{"compound": "NH₂/OH/NH-terminated a-Si₂N₂O (1.7, 3.4 and 3.4 groups/nm², respectively)", "system": "etch step (*O)SiF3 + HF(g) → *OH + SiF4(g) (HF breaking the last Si-O back bond; once the site has reacted with 2 HF; the site also has a dative bond to *NH2), at the Si that starts bonded to F at 1.64, F at 1.64, F at 1.67, N at 1.75 and O at 1.77 Å, whose 1.77 Å bond breaks, 1.18 nm² cell", "method": "rev-vdW-DF2//r²SCAN+rVV10", "remark": "not checked against measurements; one patch of a glass that a learned potential made; one site of one small amorphous model; the reference surface relaxed to a lower form; the surface is metastable, as it has a lower form", "ΔE_ads prior to reaction (< 0 when bound) [eV]": -0.68, "reaction energy E_rxn (separated reactants to separated products, best of the sites sampled) [eV]": -0.45}
{"compound": "reaction Ru(cod)(CO)3(g) + 2 CH3CH(CH3)OH(g) → Ru(s) + 2 CH3C(CH2)OH(g) + 4 C2H4(g) + 3 CO(g)", "system": "cod: 1,5-cyclooctadiene", "method": "CCSD(T) with measured sublimation enthalpies", "enthalpy of reaction at 298 K [eV]": 4.83}
{"compound": "gas-phase ion-pair formation e⁻ + Ru(MeCp)2 → Ru(MeCp)⁺ + MeCp⁻ + e⁻", "method": "r²SCAN-D4//ωB97X-D3(BJ)", "remark": "not checked against measurements", "thermochemical reaction threshold ΔE(0 K) [eV]": 9.84}
{"compound": "interstitial H in amorphous InGaZnO4 of low density (5.53 g/cm³)", "system": "mean over O sites bonded to 3 In", "method": "r2SCAN", "remark": "a learned potential made the glass; not checked against measurements", "relative energy with respect to the average oxygen site, charge +1 [eV]": -0.32}
{"compound": "gallium mononitride", "space_group": "P6₃mc", "system": "Si_Ga at the PSF on the (112̄0) plane, with a shift of 1/2[1-101], charge +1", "method": "r2SCAN", "remark": "not checked against measurements", "segregation energy at the site closest to the fault plane (negative = bound) [eV]": 0.037, "segregation energy at the lowest-energy site near the fault (negative = bound) [eV]": -0.208}
{"compound": "gas-phase dissociative ionization e⁻ + RuCp(dmpd) → Ru(dmpd)⁺ + Cp + 2 e⁻", "system": "dmpd: 2,4-dimethylpentadienyl", "method": "ωB97M-V//ωB97X-D3(BJ)", "remark": "not checked against measurements", "thermochemical reaction threshold ΔE(0 K) [eV]": 10.94}
{"compound": "isolated neutral Rb–Os atom pair", "system": "lowest electronic state found, spin-unrestricted", "method": "scalar-relativistic Hartree-Fock", "remark": "unlike r2SCAN's", "net number of unpaired spins at a separation of 2 Å": 3}
{"compound": "lutetium ruthenium germanide Lu₃Ru₂Ge₃", "space_group": "Cmcm", "system": "r2SCAN structure, axes a < b < c", "method": "PBEsol", "a-axis ρ₀λ figure of merit in the constant-mean-free-path approximation [×10⁻¹⁶ Ω m²]": 21.0, "resistivity–mean free path product for transport along b, constant-λ approximation [×10⁻¹⁶ Ω m²]": 39.8, "resistivity–mean free path product for transport along c, constant-λ approximation [×10⁻¹⁶ Ω m²]": 48.7, "ρλ product (constant mean free path, from the direction-averaged conductivity) [×10⁻¹⁶ Ω m²]": 32.2}